DFT results

RbAuI2Br6 (P-1) by r2SCAN+rVV10 → field gradient Vzz (Au) -6.41 ×10²¹ V/m², field gradient's asymmetry (Au) 0.45
CaOs2O6 (#162) by r2SCAN → field gradient Vzz (Os) 12.3 ×10²¹ V/m², field gradient's asymmetry (Os) 0.00
AuRhTe2 (R-3m) by r2SCAN+rVV10 → field gradient Vzz (Au) -42.5 ×10²¹ V/m², field gradient's asymmetry (Au) 0.00, quadrupole coupling size (Au) 562 MHz, highest NQR line (Au) 281 MHz
Sr6CuAu2 (#58) by r2SCAN → field gradient Vzz (Au) 1.94 ×10²¹ V/m², field gradient's asymmetry (Au) 0.32, quadrupole coupling size (Au) 25.6 MHz, highest NQR line (Au) 13.0 MHz
Ba8Pd3Cu (R-3m) by r2SCAN+rVV10 → field gradient Vzz (Pd) -1.93 ×10²¹ V/m², field gradient's asymmetry (Pd) 0.62, quadrupole coupling size (Pd) 30.8 MHz, highest NQR line (Pd) 8.69 MHz, field gradient Vzz (Cu) -1.09 ×10²¹ V/m², field gradient's asymmetry (Cu) 0.00
Ca8Ir2Pd (#8) by r2SCAN → field gradient Vzz (Ir) -10.8 ×10²¹ V/m², field gradient's asymmetry (Ir) 0.20, quadrupole coupling size (Ir) 212 MHz, highest NQR line (Ir) 107 MHz
Fe4Pd4Pt (I4/mmm) by r2SCAN → field gradient Vzz (Pt) -6.00 ×10²¹ V/m², field gradient's asymmetry (Pt) 0.00
CsCdAuSe2 (#67) by r2SCAN+rVV10 → field gradient Vzz (Au) -47.7 ×10²¹ V/m², field gradient's asymmetry (Au) 0.43, quadrupole coupling size (Au) 631 MHz, highest NQR line (Au) 325 MHz
Hf3NiAu2Zn3 (P-62m) by r2SCAN → field gradient Vzz (Au) 24.6 ×10²¹ V/m², field gradient's asymmetry (Au) 0.00, quadrupole coupling size (Au) 326 MHz, highest NQR line (Au) 163 MHz
Pd3PtIn (#2) by r2SCAN → field gradient Vzz (Pt) -4.02 ×10²¹ V/m², field gradient's asymmetry (Pt) 0.82
Co3Pt2Ga8 (#65) by r2SCAN → field gradient Vzz (Pt) -7.38 ×10²¹ V/m², field gradient's asymmetry (Pt) 0.21
WRh3Ir2 (#59) by r2SCAN → field gradient Vzz (Ir) 9.87 ×10²¹ V/m², field gradient's asymmetry (Ir) 0.22, quadrupole coupling size (Ir) 195 MHz, highest NQR line (Ir) 98.2 MHz